Calculated properties

When RbCuPdF5 (Pnma) is calculated with r²SCAN, the elastic constant (C44) is 27.4 GPa, the elastic constant (C55) is 11.2 GPa and the elastic constant (C66) is 19.5 GPa.
We ran r²SCAN on Sm3TaO7 (Cmcm) (remark: 4f levels left out) and found that its gap slope with pressure is -0.7 meV/GPa, its calculated gap slope with log volume is 0.12 eV, its calculated least direct gap slope with log volume is 0.08 eV and its hydrostatic bulk modulus is 168 GPa.
We ran r²SCAN on BaMn$_{2}$P$_{2}$ (I4/mmm, no. 139) and found that its field gradient Vzz (Ba) is -4.84 ×10²¹ V/m², its field gradient's asymmetry (Ba) is 0.00, its quadrupole coupling size (Ba) is 27.6 MHz, its highest NQR line (Ba) is 13.8 MHz, its field gradient Vzz (Mn) is 2.88 ×10²¹ V/m² and its field gradient's asymmetry (Mn) is 0.00.
When Ca$_{3}$Ir$_{4}$In$_{7}$ (C2/m, no. 12) is calculated with r²SCAN, the calculated band gap is 0.00 eV.
We ran r²SCAN+rVV10 on Mo3Te2Se4 (P-6m2) and found that its gap slope with pressure is 18.7 meV/GPa, its calculated gap slope with log volume is -0.62 eV, its calculated least direct gap slope with log volume is -1.82 eV and its hydrostatic bulk modulus is 33.0 GPa.
When LaPdIn (Pnma, no. 62) is calculated with r²SCAN, the permittivity at 633 nm (ε1) is -1.3 and the permittivity at 633 nm (ε2) is 19.
We ran r²SCAN on Ba$_{3}$Cu$_{4}$Al$_{4}$ (I$\bar{4}$3m, no. 217) and found that its colour CIELAB (L*) is 78, its colour CIELAB (a*) is 3, its colour CIELAB (b*) is 3 and its colour CIELAB (C*) is 4.
We ran r²SCAN on La$_{2}$Fe$_{5}$B$_{4}$ (C2/m, no. 12) and found that its net moment is 0.92 μB per atom.